DFT results

Task: estimate the HSE06 on r2SCAN+rVV10 geometries result for an isolated slab with 6 metal-atom layers built from bulk ferroelectric Pca21 ZrO2 in the (001) orientation (polar axis c, with 2 HCl taken up on each face per 27 Å² cell, faces named by its polarization as cut) (remark: not checked against measurements; the film left that phase as it relaxed, and what it became depends on the search; rough, as the bare film leaves this phase).
Answer: integral adsorption energy per HCl, starting from the uncovered film (negative for exothermic uptake) -1.147 eV

Task: estimate the r2SCAN+rVV10 result for Ru(10-10) + 8.7 S/nm² (adsorbed on the bare surface) (0.92 nm² cell) (remark: from a provisional projection; r2SCAN+rVV10's magnetism here may be an artefact).
Answer: ICOHP(S-Ru), mean for added S bonded to 3 Ru -3.18 eV and mean ICOBI per S–Ru bond, added S with 3 Ru neighbors 0.55

Q: What does r2SCAN + T-matrix and Boltzmann transport give for interstitial Mg in rutile GeO2 (space group P42/mnm) (charge +2, no free-carrier scattering, averaged over directions) (remark: this method missed its lab check on dopants that give free carriers; the defect's scattering is probably a little low)?
A: The critical defect density nc for a 10% loss of lattice thermal conductivity (LTC) at room temperature is 1.3e+19 cm⁻³ and the critical defect density nc for a 50% loss of lattice thermal conductivity (LTC) at room temperature is 2.1e+20 cm⁻³.

Task: estimate the DFT (PBEsol) result for the band of the antisymmetric N-C stretch of CH3 bonded to N (3 modes per cell) at the reacting site after the step Zn-O-H* + Hf(NMe2)4 → Zn-O-Hf(NMe2)3* + HNMe2 (earlier: ZnMe2 binds at O-H and loses Me as CH4, then H2O replaces the grafted group's Me with OH, releasing CH4) on alpha-cristobalite SiO2 (101) surface carrying 4.9 × 10¹⁴ single silanols/cm² (1.6 nm² cell) (remark: such values missed their lab check in r2SCAN+rVV10; the product may have lower forms).
Answer: intensity-weighted band centre (harmonic) 1168 cm⁻¹